Computed values

gas-phase reaction AlMe2(NiPr2) → AlMe2(NHiPr) + propene
functional: transition-state theory on CCSD(T)//PBE0-D3(BJ)
remark: not checked against measurements
log10 of the high-pressure rate constant in s⁻¹ (200 °C): -18.2
log10 of the high-pressure rate constant in s⁻¹ (300 °C): -12.7
log10 of the high-pressure rate constant in s⁻¹ (400 °C): -8.8

GaN (P63mc) with Mg on 2.08% of the Ga sites (9.2×10²⁰ cm⁻³), periodic array of neutral dopants, at the undoped r2SCAN lattice, no spin-orbit coupling
functional: LAK on r2SCAN geometries
remark: not checked against measurements
Fermi level below the valence band edge: 0.120 eV
Fermi level below the conduction band edge: 2.849 eV

cyclo[C(CHCH2)CHCHCHCH]* + O* → cyclo[C(CHCH)CHCHCHCH]* + OH* on Rh(111)
functional: r2SCAN+rVV10//rev-vdW-DF2
remark: not checked against measurements; the slab's lower magnetic state isn't used
reaction energy (each species adsorbed separately): 0.21 eV

slab model of the monoclinic Hf0.5Zr0.5O2 (010) surface (P21/c, free-standing, 6 cation layers), Hf/Zr alternating plane by plane, after adsorption of 4 H2O per side per 27 Å² cell
functional: LDA on r2SCAN+rVV10 geometries
remark: the same calculation in r2SCAN+rVV10 missed its lab check
surface energy (mean of both faces, relative to the crystal and free H2O at 0 K): -1.79 J/m²
energy change from the bare film (per H2O taken up, negative if favorable): -1.424 eV

GB diffusion of Ni in fcc Ag, Σ9 (221)[1-10] symmetric tilt boundary
functional: RPBE
remark: the same calculation in r2SCAN missed its lab check; may depend on the cell's width
segregation energy from its most stable site in bulk Ag (negative if bound): -0.04 eV

noncentrosymmetric orthorhombic Pca2₁ polymorph of ZrO2, (101) film, biaxial in-plane strain of -1%
functional: r2SCAN+rVV10
effective coordination number of Zr: 6.8
mean bond length of Zr: 2.140 Å
effective coordination number of O: 3.4
mean bond length of O: 2.138 Å

monoclinic hafnium oxide, carbon-nitrogen pair (C_O–N_O), charge +3, at a 3-fold site of O, C1 symmetry, local vibrational mode: the only one, mainly a stretch of N-C
functional: HSE06 at r2SCAN's lattice
remark: its lab check passed, but had no case like this
harmonic wavenumber: 2142 cm-1

amorphous SiO2 with 4.1 OH per nm², carrying the product of O-H* + Mo(PhEt)2 → O-Mo(PhEt)(PhEt·H)*, reaction Mo(PhEt)(PhEt·H)* + H2 → Mo(PhEt·H)(H2)* + PhEt (with the co-reactant's H-H bond parted), cell footprint 1.45 nm²
functional: ωB97M-V//r2SCAN+rVV10
remark: not checked against measurements; a lower path may exist; one patch of a glass that a learned potential made; the precursor's own reaction is doubtful; the slab has a lower form
activation barrier (from the adsorbed state): 1.15 eV
transition-state energy (relative to the separated reactants): 1.06 eV

germanium, manganese at an interstitial site, total magnetic moment 5 μB for q = +2 and 4 μB for q = +1
functional: r2SCAN + one-dimensional multiphonon theory with HSE06 coupling
remark: the carrier changes its orbital on the way; from an extrapolated curve; other routes probably dominate; such values missed their lab check badly, and real capture can be far faster
direct multiphonon capture cross-section at 300 K (electron capture at charge +2): 4.9e-17 cm²

wurtzite ZnO with Ga on 8.33% of the cation sites and compensating vacancies on 4.17% of the cation sites, stress-free, one quasi-random Zn42Ga4O48 cell
functional: DFT-LDA
remark: the same calculation in r2SCAN+rVV10 missed its lab check
optical permittivity perpendicular to c: 4.83
optical permittivity along c: 4.90

three-coordinated Ge defect (2 × Ge, 1 × O neighbors) near the interface of Ge(001) with Al2O3, 0.3 Å into the Ge from interface 2, the lower (001) face of Ge against Al2O3, total charge 0, reaction: Ge• + H2 → Ge-H + H
functional: DFT (r2SCAN)
remark: one path at one site in one model; the released atom ends up bonded, not free; an end point may not be fully relaxed; not checked against measurements
energy of the final state relative to the neutral dangling bond alone and H2 in the gas: 0.58 eV
reaction energy from separated reactants to separated products: 1.76 eV

surface reaction Ru(CH3C(O)CHC(CH2)O)_ads → Ru_ads + CH3C(O)CHC(CH2)O_ads on Ru(0001)
functional: harmonic transition-state theory on rev-vdW-DF2
remark: this method missed its lab check on barriers
log10 of the forward rate constant in s⁻¹ (200 °C): 7.1
log10 of the forward rate constant in s⁻¹ (300 °C): 8.0
log10 of the forward rate constant in s⁻¹ (400 °C): 8.7
log10 of the backward rate constant in s⁻¹ (300 °C, per site at unit coverages): 8.2

Si2Cl6 on 2×1-reconstructed Si0.5Ge0.5(100) with both atoms of each dimer capped by one H, non-dissociative adsorption, θ = 0.82 nm⁻²
functional: r2SCAN+rVV10
remark: one random arrangement of the alloy
net Bader charge on the adsorbate: -0.05 e
vacuum level shift on adsorption: 0.08 eV

reaction WCl5(g) + 9/2 SiH4(g) → WSi2(s) + 5/2 SiCl2(g) + 9 H2(g)
functional: RPBE//rev-vdW-DF2
remark: this method missed its lab check, putting depositions too far uphill
electronic reaction energy: -0.60 eV
reaction free energy with each gas at 1 bar (200 °C): -4.29 eV
reaction free energy with each gas at 1 bar (300 °C): -4.98 eV
reaction free energy with each gas at 1 bar (400 °C): -5.68 eV

gaseous TeOCl⁺, cation of: chlorooxotellurium
functional: ωB97M-V//ωB97X-D3(BJ)
ground-state spin multiplicity: 1

dissociation of adsorbed Al(CH3)3Cl into Al(CH3)3* and Cl* on Al-terminated Al3Ta(110)
functional: r2SCAN+rVV10//rev-vdW-DF2
remark: the same calculation in rev-vdW-DF2 missed its lab check; only an estimate, as no saddle converged
activation barrier from the adsorbed reactant: 0.40 eV